First-principles data

formula	system	theory	remark	Gibbs energy of reaction at 25 °C [kJ/mol]
aqueous reaction Si(OH)2(OSiH3)(CH2CH2CH2NH2) + H3PO4 → Si(OH)2(OP(O)(OH)2)(CH2CH2CH2NH2) + SiH3(OH)	non-ionized species at 1 mol·L⁻¹ in pure water, solvent not modeled explicitly	r2SCAN-D4/SMD//B3LYP-D4	checked against only a few measurements	-44.9
aqueous reaction C6H16Si4 (SMILES C1[SiH]2C[SiH]3C[SiH]1C[SiH](C2)C3) + H2O → C6H18OSi4 (SMILES C[SiH]1C[SiH]2C[SiH](O)C[SiH](C1)C2)	non-ionized species at 1 mol·L⁻¹ in pure water, solvent not modeled explicitly	PBE0-D3(BJ)/SMD//B3LYP-D4	checked against only a few measurements	-48.8
reaction CH$_{3}$C(O)OOH + Ge(GeH$_{3}$)$_{3}$(OGeH$_{3}$) → CH$_{3}$COOH + Ge(GeH$_{3}$)$_{2}$(OGeH$_{3}$)$_{2}$ in aqueous solution	non-ionized species at 1 mol·L⁻¹ in pure water, solvent not modeled explicitly	PBE0-D3(BJ)/SMD//B3LYP-D4	checked against only a few measurements	-348.7
reaction SiF$_{2}$(CH$_{3}$)(OSiH$_{3}$) + H$_{2}$O → SiF$_{2}$(OH)(CH$_{3}$) + SiH$_{3}$(OH) in aqueous solution	non-ionized species at 1 mol·L⁻¹ in pure water, solvent not modeled explicitly	r2SCAN-D4/SMD//B3LYP-D4	checked against only a few measurements	3.5
reaction in water with NH$_{3}$ and Ta(O)(OH)$_{2}$(OTa(O)(OH)$_{2}$) as reactants and Ta(O)(OH)$_{2}$(NH$_{2}$) and Ta(O)(OH)$_{3}$ as products	non-ionized species at 1 mol·L⁻¹ in pure water, solvent not modeled explicitly	r2SCAN-D4/SMD//B3LYP-D4	checked against only a few measurements	59.9
reaction H$_{2}$O$_{2}$ + Sc(OH)$_{2}$(NHScCl$_{2}$(H$_{2}$O))(H$_{2}$O) → ScCl$_{2}$(OOH)(H$_{2}$O) + Sc(OH)$_{2}$(NH$_{2}$)(H$_{2}$O) in water	non-ionized species at 1 mol·L⁻¹ in pure water, solvent not modeled explicitly	PBE0-D3(BJ)/SMD//B3LYP-D4	checked against only a few measurements	-52.3
aqueous reaction H2O2 + H8O6Si4 (SMILES O[Si]1(O)O[SiH2]O[SiH2]O[SiH2]O1) → Si(OH)2(OOH)(OSiH2OSiH2OSiH2OH)	non-ionized species at 1 mol·L⁻¹ in pure water, solvent not modeled explicitly	PBE0-D3(BJ)/SMD//B3LYP-D4	checked against only a few measurements	50.0
reaction NH$_{2}$OH + SiH(SiH$_{3}$)$_{2}$(OSiH$_{3}$) → Si(ONH$_{2}$)(SiH$_{3}$)$_{2}$(OSiH$_{3}$) + H$_{2}$ in aqueous solution	non-ionized species at 1 mol·L⁻¹ in pure water, solvent not modeled explicitly	PBE0-D3(BJ)/SMD//B3LYP-D4	checked against only a few measurements	-56.1
reaction Si(CH$_{3}$)(NH$_{2}$)$_{2}$(NHSiH$_{3}$) + H$_{2}$O$_{2}$ → Si(CH$_{3}$)(NH$_{2}$)$_{2}$(OOH) + SiH$_{3}$(NH$_{2}$) in aqueous solution	non-ionized species at 1 mol·L⁻¹ in pure water, solvent not modeled explicitly	ωB97M-V/C-PCM//B3LYP-D4	checked against only a few measurements	-31.0
the aqueous reaction NH2OH + H16OSi10 (SMILES O[Si]12[SiH2][SiH]3[SiH2][SiH]([SiH2][SiH]([SiH2]3)[SiH2]1)[SiH2]2) → H19NO2Si10 (SMILES NO[Si]1(O)[SiH2][SiH]2[SiH2][SiH]([SiH3])[SiH2][SiH]([SiH2]2)[SiH2]1)	undissociated molecules at 1 mol/L in pure water, no explicit solvent	r2SCAN-D4/SMD//B3LYP-D4	checked against only a few measurements	-40.8
the aqueous reaction H2O2 + Al(OH)2(OAlCl2(H2O))(H2O) → AlCl2(OOH)(H2O) + Al(OH)3(H2O)	undissociated molecules at 1 mol/L in pure water, no explicit solvent	DLPNO-CCSD(T)/CBS//B3LYP-D4 plus ωB97M-V/SMD solvation	checked against only a few measurements	54.4
aqueous reaction H3PO4 + Al(OH)2(NHAlF(OH)(H2O))(H2O) → P(O)(OH)2(OAlF(OH)(H2O)) + Al(OH)2(NH2)(H2O)	non-ionized species at 1 mol·L⁻¹ in pure water, solvent not modeled explicitly	PBE0-D3(BJ)/SMD//B3LYP-D4	checked against only a few measurements	-64.6